[SOGGA] CaGeC [P4/nmm]: density of states N(E) averaged over approximately E_F ± 0.2 eV = 0.262 states/eV per atom, free-carrier plasma energy averaged over all directions = 2.568 eV, in-plane Drude plasma frequency = 2.505 eV, free-carrier plasma energy in the c direction = 2.690 eV, directionally averaged resistivity–mean free path product = 33.82 10⁻¹⁶ Ω m², in-plane ρλ product = 34.30 10⁻¹⁶ Ω m²
[HSE06] MoRh5 [P-62m, No. 189]: density of states N(E) averaged over approximately E_F ± 0.2 eV = 0.690 states/eV per atom
[optPBE-vdW] TaNbP2 [Pmm2], +0.75% biaxial strain in the (010) plane: density of states N(E) averaged over approximately E_F ± 0.2 eV = 0.118 states/eV per atom, E(ε) − E(0) = 1.668 meV atom⁻¹, average of the two in-plane principal stresses (tension taken as positive) = 2.325 GPa
[r²SCAN+rVV10] PbTi3 [P6_3/mmc, No. 194]: density of states N(E) averaged over approximately E_F ± 0.2 eV = 1.088 states/eV per atom
[HSE06] AsBi3In4 [R3m, No. 160]: density of states N(E) averaged over approximately E_F ± 0.2 eV = 0.047 states/eV per atom
[PBEsol] MgScTi [P4/nmm, No. 129], on the lattice of MgScZr: density of states N(E) averaged over approximately E_F ± 0.2 eV = 1.472 states/eV per atom, free-carrier plasma energy averaged over all directions = 3.266 eV, in-plane Drude plasma frequency = 3.692 eV, free-carrier plasma energy in the c direction = 2.175 eV, directionally averaged resistivity–mean free path product = 13.48 10⁻¹⁶ Ω m², in-plane ρλ product = 10.60 10⁻¹⁶ Ω m²
[PBEsol+SOC] Au2LaSi2 [I4/mmm, No. 139]: density of states N(E) averaged over approximately E_F ± 0.2 eV = 0.388 states/eV per atom
[AM05] AlCuTa2 [I4/mmm, No. 139]: density of states N(E) averaged over approximately E_F ± 0.2 eV = 0.451 states/eV per atom, avg. Fermi velocity v_F = 5.312 10⁵ m/s